With r2SCAN+D4, we obtain for Ta2Se (P4/nmm, tetragonal) a degree of elongation of the equilibrium particle shape of 1, a Wulff shape flatness of 7.16, a fractional area of the dominant set of symmetry-equivalent faces on the Wulff polyhedron of 78 %, an area-averaged γ of the equilibrium crystal shape (ECS) of 0.50 J m⁻², a formation energy ΔE_f for a 5 nm crystallite of -0.399 eV atom⁻¹ and a Wulff crystal sphericity of 0.53.
With r2SCAN+rVV10, we obtain for Ba7Bi3O2 (I4/mmm, tetragonal) a degree of elongation of the equilibrium particle shape of 1, a Wulff shape flatness of 1.1, a fractional area of the dominant set of symmetry-equivalent faces on the Wulff polyhedron of 22 %, an area-averaged γ of the equilibrium crystal shape (ECS) of 0.53 J m⁻², a formation energy ΔE_f for a 5 nm crystallite of -1.585 eV atom⁻¹ and a Wulff crystal sphericity of 0.94.
With r2SCAN, we obtain for GaTi36O18 (P-3m1) a degree of elongation of the equilibrium particle shape of 1, a Wulff shape flatness of 1.1, a fractional area of the dominant set of symmetry-equivalent faces on the Wulff polyhedron of 55 %, an area-averaged γ of the equilibrium crystal shape (ECS) of 1.98 J m⁻², a formation energy ΔE_f for a 5 nm crystallite of -1.741 eV atom⁻¹ and a Wulff crystal sphericity of 0.88.
With r2SCAN, we obtain for RbHf3TiN5 (P3m1, trigonal) a degree of elongation of the equilibrium particle shape of 1, a fractional area of the dominant set of symmetry-equivalent faces on the Wulff polyhedron of 75 %, a formation energy ΔE_f for a 5 nm crystallite of -1.536 eV atom⁻¹ and a Wulff crystal sphericity of 0.52.
With r2SCAN+rVV10, we obtain for Cu3SiSe4 (I-42m, tetragonal) a degree of elongation of the equilibrium particle shape of 1.02, a Wulff shape flatness of 1, a fractional area of the dominant set of symmetry-equivalent faces on the Wulff polyhedron of 35 %, an area-averaged γ of the equilibrium crystal shape (ECS) of 0.63 J m⁻², a formation energy ΔE_f for a 5 nm crystallite of -0.249 eV atom⁻¹ and a Wulff crystal sphericity of 0.96.
With r2SCAN, we obtain for Ni3Pd (I4/mmm, tetragonal) a degree of elongation of the equilibrium particle shape of 1, a Wulff shape flatness of 1.01, an area-averaged γ of the equilibrium crystal shape (ECS) of 1.88 J m⁻², a formation energy ΔE_f for a 5 nm crystallite of 0.220 eV atom⁻¹ and a Wulff crystal sphericity of 0.92.
With r2SCAN, we obtain for LiTcO4 (F-43m, cubic) a degree of elongation of the equilibrium particle shape of 1, a Wulff shape flatness of 1, a fractional area of the dominant set of symmetry-equivalent faces on the Wulff polyhedron of 66 %, an area-averaged γ of the equilibrium crystal shape (ECS) of 0.14 J m⁻², a formation energy ΔE_f for a 5 nm crystallite of -1.737 eV atom⁻¹ and a Wulff crystal sphericity of 0.90.
Calculations on Sc4TiN5 (I4/mmm, tetragonal) with r2SCAN yield a degree of elongation of the equilibrium particle shape of 1.01, a Wulff shape flatness of 1, an area-averaged γ of the equilibrium crystal shape (ECS) of 1.33 J m⁻², a formation energy ΔE_f for a 5 nm crystallite of -1.987 eV atom⁻¹ and a Wulff crystal sphericity of 0.81.
With r2SCAN, we obtain for Zr5Te4 (I4/m) a degree of elongation of the equilibrium particle shape of 2.1, a Wulff shape flatness of 1, a fractional area of the dominant set of symmetry-equivalent faces on the Wulff polyhedron of 73 %, an area-averaged γ of the equilibrium crystal shape (ECS) of 0.63 J m⁻², a formation energy ΔE_f for a 5 nm crystallite of -0.814 eV atom⁻¹ and a Wulff crystal sphericity of 0.82.
With r2SCAN+rVV10, we obtain for Ag3BiSe4 (C2/m, monoclinic) (remark: with most of the surface rearranged) a degree of elongation of the equilibrium particle shape of 1.01, a Wulff shape flatness of 1.05, a fractional area of the dominant set of symmetry-equivalent faces on the Wulff polyhedron of 17 %, an area-averaged γ of the equilibrium crystal shape (ECS) of 0.56 J m⁻², a formation energy ΔE_f for a 5 nm crystallite of -0.091 eV atom⁻¹ and a Wulff crystal sphericity of 0.96.
Calculations on InS (I4/mmm, tetragonal) with r2SCAN+rVV10 yield a degree of elongation of the equilibrium particle shape of 1.75, a Wulff shape flatness of 1, a fractional area of the dominant set of symmetry-equivalent faces on the Wulff polyhedron of 40 %, an area-averaged γ of the equilibrium crystal shape (ECS) of 0.49 J m⁻², a formation energy ΔE_f for a 5 nm crystallite of -0.595 eV atom⁻¹ and a Wulff crystal sphericity of 0.91.
Calculations on InN with r2SCAN yield a degree of elongation of the equilibrium particle shape of 1.45, a Wulff shape flatness of 1, a fractional area of the dominant set of symmetry-equivalent faces on the Wulff polyhedron of 31 %, an area-averaged γ of the equilibrium crystal shape (ECS) of 1.69 J m⁻², a formation energy ΔE_f for a 5 nm crystallite of 0.111 eV atom⁻¹ and a Wulff crystal sphericity of 0.94.
Calculations on CsHf4Ti2Si10Te2 (Pmm2, orthorhombic) with r2SCAN+rVV10 yield a degree of elongation of the equilibrium particle shape of 1.03, a Wulff shape flatness of 5.17, a fractional area of the dominant set of symmetry-equivalent faces on the Wulff polyhedron of 73 %, an area-averaged γ of the equilibrium crystal shape (ECS) of 0.60 J m⁻², a formation energy ΔE_f for a 5 nm crystallite of -0.543 eV atom⁻¹ and a Wulff crystal sphericity of 0.61.
With r2SCAN, we obtain for Zr10ON10 (P1, triclinic) (remark: with most of the surface rearranged) a degree of elongation of the equilibrium particle shape of 1, a Wulff shape flatness of 2.31, a fractional area of the dominant set of symmetry-equivalent faces on the Wulff polyhedron of 54 %, an area-averaged γ of the equilibrium crystal shape (ECS) of 1.36 J m⁻² and a formation energy ΔE_f for a 5 nm crystallite of -1.861 eV atom⁻¹.
With r2SCAN+D4, we obtain for TaTe2 (C2/m, monoclinic) a degree of elongation of the equilibrium particle shape of 1, a Wulff shape flatness of 2.68, a fractional area of the dominant set of symmetry-equivalent faces on the Wulff polyhedron of 45 %, an area-averaged γ of the equilibrium crystal shape (ECS) of 0.32 J m⁻², a formation energy ΔE_f for a 5 nm crystallite of -0.350 eV atom⁻¹ and a Wulff crystal sphericity of 0.79.
With r2SCAN, we obtain for Sc10C3O8 (P-1, triclinic) a degree of elongation of the equilibrium particle shape of 1.03, a Wulff shape flatness of 1.04, a fractional area of the dominant set of symmetry-equivalent faces on the Wulff polyhedron of 28 %, an area-averaged γ of the equilibrium crystal shape (ECS) of 1.27 J m⁻², a formation energy ΔE_f for a 5 nm crystallite of -2.639 eV atom⁻¹ and a Wulff crystal sphericity of 0.85.